Computed values

Q: What does PBEsol give for In substituting for Mg in CdI2-type MgBr2 [P-3m1] (under -0.5% of biaxial strain in the (0001) plane, 11.1% In) (remark: doubtful)?
A: The net magnetic moment of the simulation cell (spin only) is 0.481 μB and the largest single-site spin moment (m_max) is 0.122 μB.

Task: estimate the PBEsol result for rhombohedral CdPb3Se4 [R-3m, rhombohedral].
Answer: unit-cell edge length a 4.237 Å and length of lattice vector c 41.34 Å

Task: estimate the PBE result for tetragonal GeO4Ti [P-42_1m, tetragonal].
Answer: calculated direct gap E_g,dir 1.560 eV

Task: estimate the PBE result for tetragonal Cu2Ni [I4/mmm, tetragonal] (remark: doubtful: it includes the strain energy of another functional's geometry).
Answer: enthalpy of formation 0.03 eV per atom

Task: estimate the PET-OMAD-S (machine-learned potential) result for rhombohedral InN2Y(11-20) [R-3m, rhombohedral] (5.2 Å film).
Answer: surface energy 2.05 J/m^2

Task: estimate the PBEsol result for cubic Co2Hf [Fd-3m, cubic].
Answer: unit-cell edge length a 6.769 Å
In the lab, Co2Hf (Fd-3m) shows a = 6.896 Å (C15, 298 K).

Task: estimate the PET-OMat-S (machine-learned potential) result for tetragonal Ba122(101) [I4/mmm, tetragonal] (11.4 Å film).
Answer: surface energy 0.82 J/m^2

Q: What does r2SCAN give for monoclinic As3Ga4In2P3 [Cm, monoclinic]?
A: The enthalpy of formation is -0.43 eV per atom.

Task: estimate the r2SCAN result for the (100) surface of In5P3Bi2 [I-4m2] (8.8 Å film).
Answer: ionisation energy 4.45 eV

Q: What does PBE give for tetragonal C3Ta2V [I4/mmm, tetragonal]?
A: The unit-cell edge length a is 3.108 Å and the length of lattice vector c is 13.23 Å.

Q: What does PET-OMAD-S (machine-learned potential) give for a neutral Si vacancy (V_Si) (4-fold site) in tetragonal CuSi2Zr [P4/nmm, tetragonal] (under -1% of biaxial strain in the (001) plane (on the ordered crystal's own axes), 32-atom cell, from the pure elements)?
A: The formation enthalpy is 2.17 eV.

Q: What does PBEsol give for monoclinic HfO8TiVW [P2, monoclinic] (remark: doubtful: the cell and its end members may not have kept one structure)?
A: The WTi2VO8–WHf2VO8 mixing energy (C222 endmembers as reference) is 5.099 meV per atom.

Q: What does PBE give for L12 NbZn3 [Pm-3m, cubic]?
A: The unit-cell edge length a is 3.930 Å, the mass density is 7.905 g/cm^3, the mean nearest-neighbour distance is 2.779 Å and the smallest interatomic separation is 2.779 Å.
When it is measured, a = 3.934 Å (cubic, ordered Cu3Au-type arrangement, X-ray powder diffraction).

Task: estimate the r2SCAN result for monoclinic N2ScY [C2/m, monoclinic].
Answer: enthalpy of formation -2.05 eV per atom

Task: estimate the MACE-MPA-0 (machine-learned potential) result for a free-standing 2D crystal of GaInSe2.
Answer: average in-plane Young's modulus of the sheet 57.08 N/m and mixing energy relative to isostructural InSe and GaSe sheets 5.501 meV per atom

Q: What does PBEsol give for a neutral Ir vacancy (V_Ir) in tetragonal Co2Ga3Ir [P4/mmm, tetragonal] (24-atom cell)?
A: The electronic density of states near the Fermi level (within about 0.4 eV) is 0.505 states/eV per atom, the spin polarization near the Fermi level is 9.51 %, the net magnetic moment of the simulation cell (spin only) is 2.592 μB and the largest single-site spin moment (m_max) is 0.400 μB.

Task: estimate the r2SCAN result for a neutral O vacancy (V_O) (5-fold site) in orthorhombic SrRuO3 (SRO) [Cmcm, orthorhombic] (30-atom cell).
Answer: electronic density of states near the Fermi level (within about 0.4 eV) 0.576 states/eV per atom

Q: What does MACE-MPA-0 (machine-learned potential) give for monoclinic AsSSe2Tl3 [Cm, monoclinic]?
A: The arithmetic mean of the Voigt and Reuss shear moduli is 3.39 GPa, the aggregate Young's modulus Y (VRH) is 9.17 GPa, the max. Γ phonon freq. (computed cell) is 314.4 1/cm, the Tl3AsSe3–Tl3AsS3 mixing energy (R3m endmembers as reference) is 2.031 meV per atom, the Hill-averaged Poisson ratio is 0.352 and the longitudinal sound velocity v_l (polycrystalline) is 1.490 km s⁻¹.

Task: estimate the PET-MAD-S 1.6 (machine-learned potential) result for trigonal PtSeTe [P3m1, trigonal] (remark: doubtful: it relaxed to a cell whose proportions differ from the given one's by over 8%).
Answer: volume per atom 24.2 Å³ per atom

Task: estimate the PBEsol result for Ta3Nb3As2P4 [Cm].
Answer: calculated E_gap 0.00 eV

Task: estimate the PET-OMAD-S (machine-learned potential) result for rhombohedral C2TaY [R-3m, rhombohedral].
Answer: softest optical mode frequency at q = 0 (negative if unstable) 145.5 1/cm

Task: estimate the SevenNet-0 (machine-learned potential) result for rhombohedral Al2GaO6Sc [R3, rhombohedral].
Answer: Θ_D (elastic) 714.2 K

Task: estimate the PBE+D3(BJ) result for 3R-niobium disulfide.
Answer: enthalpy of formation -1.19 eV per atom
As measured, NbS2 (phase not stated) has a formation enthalpy of -356 kJ/mol (298.15 K).

Q: What does PBEsol give for L21 Co2FeGe(110) (4.0 Å film)?
A: The electronic density of states near the Fermi level (within about 0.2 eV) is 0.888 states/eV per atom, the spin polarization near the Fermi level is -41.90 % and the largest single-site spin moment (m_max) is 2.864 μB.

Task: estimate the mBJ result for AlInGa2O6 [R3].
Answer: harmonic average of the effective mass of holes over crystal directions 2.052 mₑ

Q: What does PBE give for PbGe [F-43m]?
A: The unit-cell edge length a is 6.427 Å, the mass density is 7.002 g/cm^3, the mean nearest-neighbour distance is 2.783 Å and the smallest interatomic separation is 2.783 Å.

Q: What does PBEsol give for a neutral Sn vacancy (V_Sn) (site 2 of 2) in orthorhombic GeO8Sn3 [Cmmm, orthorhombic] (24-atom cell)?
A: The average nearest-neighbor outward relaxation at the defect site is 0.097 Å and the maximum change in position of a host atom is 0.151 Å.

Q: What does HSE06 give for a sheet of YScCl6 [R3] (1 layer)?
A: The ionisation energy is 9.20 eV.

Q: What does r2SCAN+rVV10 give for the (110) surface of B2 RuTi [Pm-3m] (8.7 Å film)?
A: The electronic density of states near the Fermi level (within about 0.2 eV) is 0.650 states/eV per atom.

Q: What does PBE give for ZnCuCo4S8 [F-43m]?
A: The enthalpy of formation is -0.46 eV per atom.

Task: estimate the PBE+D3(BJ) result for orthorhombic MoTe4W [Pmn2_1, orthorhombic].
Answer: enthalpy of formation -0.17 eV per atom

Task: estimate the PBEsol result for neutral interstitial Na (Na_i) in monoclinic NaSn2 [C2/m, monoclinic] (24-atom cell, Na-rich).
Answer: formation enthalpy 0.49 eV